{"formula": "Ba5Au2Ga2", "sg": "Cmce", "xc": "r²SCAN", "average volume per atom [Å³/atom]": 37}
{"formula": "monoclinic Li4NiSeO6", "sg": "C2", "xc": "r²SCAN+U", "magnetic polarization J [T]": 0.23}
{"formula": "tetragonal CrNi15Cu4", "sg": "P4/mmm", "xc": "r²SCAN", "3d-projected electron count per Cr site in the occupied bands": 5.1, "occupied Cr 3d band centre relative to E_F [eV]": -2.56, "3d-projected electron count per Ni site in the occupied bands": 8.8, "occupied Ni 3d band centre relative to E_F [eV]": -2.01, "3d-projected electron count per Cu site in the occupied bands": 9.7, "occupied Cu 3d band centre relative to E_F [eV]": -3.07}
{"formula": "tetragonal YTa2Ru2", "sg": "I4/mmm", "xc": "r²SCAN", "real part of the dielectric constant at a wavelength of 633 nm": 6.2, "optical dielectric constant (imaginary part, 633 nm)": 18}
{"formula": "Na2HPO3·5H2O", "sg": "Pmn21", "measured": "refractive index = 1.443 (at 589 nm, 298 K)", "xc": "r²SCAN+rVV10 shifted to the HSE06 gap", "refractive index n_a at 589 nm": 1.46, "refractive index along the b axis at 589 nm": 1.48, "index of refraction for c-polarized light (589 nm)": 1.47}
{"formula": "YAgF4", "sg": "P4/mmm", "xc": "r²SCAN", "r2SCAN gap without SOC [eV]": 3.18}
{"formula": "orthorhombic Ba2BiAlTe5", "sg": "Cmc2_1", "xc": "r²SCAN+rVV10", "V_zz(Bi) [×10²¹ V/m²]": -15.5, "quadrupole asymmetry parameter for bismuth": 0.10, "magnitude of C_Q(Bi) [MHz]": 158, "highest-frequency Bi NQR line [MHz]": 26.4, "V_zz(Al) [×10²¹ V/m²]": -1.18, "quadrupole asymmetry parameter for aluminum": 0.38}
{"formula": "orthorhombic Pu2P3N7", "sg": "P2_12_12", "xc": "r²SCAN", "absolute value of the spin moment μ_S at the Pu site (SOC included) [μ_B]": 4.24, "net spin moment with SOC [μB per formula unit]": 9.70}